Computed values

## RhGeO4 (Cmmm, No. 65)
vdW-DF3-opt1 results
average volume per atom: 10.0 Å³/atom